Compound, Space group, Case, Functional, Result
ordered Mg0.5Zn0.25Cd0.25Te, "Pm, No. 6", "+2.4% biaxial strain in the (001) plane, other dimensions held", OFR2, strain-induced change in total energy 9.503 meV per atom; average of the two in-plane principal stresses (tension taken as positive) 2.095 GPa
potassium phosphide (K3P), "P63/mmc, No. 194", +1.2% biaxial strain in the (0001) plane, vdW-DF-cx, strain-induced change in total energy 1.219 meV per atom; average of the two in-plane principal stresses (tension taken as positive) 0.455 GPa
NaCl-type barium telluride, -, +0.75% biaxial strain in the (001) plane, DFT (LDA), strain-induced change in total energy 1.413 meV per atom; average of the two in-plane principal stresses (tension taken as positive) 0.737 GPa
Ba2CdB2O6, "C2/m, No. 12", "+3% uniaxial strain along [010], other dimensions held", DFT-r2SCAN, strain-induced change in total energy 7.711 meV per atom; uniaxial normal stress (compression negative) 5.827 GPa
ordered In0.5Ga0.5P0.25As0.75, "R3m, No. 160", "+3% biaxial strain in the (10-10) plane, other dimensions held", PET-OMAD-S (machine-learned potential), strain-induced change in total energy 18.76 meV per atom; average of the two in-plane principal stresses (tension taken as positive) 3.775 GPa
Y3Au2In, "P4/mmm, No. 123", -1% biaxial strain in the (100) plane, PET-OMat-S (machine-learned potential), strain-induced change in total energy 1.460 meV per atom; average of the two in-plane principal stresses (tension taken as positive) -0.972 GPa
Bi2STeCl2, "P3m1, No. 156", "+2% uniaxial strain along [0001], other dimensions held", DFT (LDA), strain-induced change in total energy 0.707 meV per atom; uniaxial normal stress (compression negative) 0.475 GPa
lanthanum oxyselenide (La2O2Se), "I4/mmm, No. 139", +0.5% biaxial strain in the (001) plane, MS1, strain-induced change in total energy 0.471 meV per atom; average of the two in-plane principal stresses (tension taken as positive) 0.889 GPa
C15 NbCr2, "Fd-3m, No. 227", -2.4% uniaxial strain along [110], PET-OMat-S (machine-learned potential), strain-induced change in total energy 4.372 meV per atom; uniaxial normal stress (compression negative) -4.210 GPa
Li4Cl3Br, Pm-3m, "+2.4% biaxial strain in the (001) plane, other dimensions held", DFT-PBEsol, strain-induced change in total energy 4.475 meV per atom; average of the two in-plane principal stresses (tension taken as positive) 1.620 GPa
platinum(II) sulfide (PtS), "P42/mmc, No. 131", -1.5% biaxial strain in the (100) plane, GFN1-xTB (tight binding), strain-induced change in total energy 4.023 meV per atom; average of the two in-plane principal stresses (tension taken as positive) -2.391 GPa
ordered Ge0.375Si0.625, "R3m, No. 160", "+1.6% uniaxial strain along [0001], other dimensions held", DFT-PBEsol, strain-induced change in total energy 2.912 meV per atom; uniaxial normal stress (compression negative) 2.751 GPa
rock-salt barium oxide, -, "+1% biaxial strain in the (110) plane, other dimensions held", DFT (LDA), strain-induced change in total energy 2.448 meV per atom; average of the two in-plane principal stresses (tension taken as positive) 1.875 GPa
ScGaN2, R-3m, +0.8% uniaxial strain along [11-20], MACE-MPA-0 (machine-learned potential), strain-induced change in total energy 0.508 meV per atom; uniaxial normal stress (compression negative) 1.900 GPa
Ti4Pt4In2BiSb, I-4, +4.5% uniaxial strain along [110], r²SCAN+D3(BJ)-ATM, strain-induced change in total energy 18.94 meV per atom; uniaxial normal stress (compression negative) 6.856 GPa
tetragonal lead titanate, "P4mm, No. 99", +3.6% shear strain between [100] and [001], DFT (LDA), strain-induced change in total energy 3.690 meV per atom; shear component of the stress tensor 2.955 GPa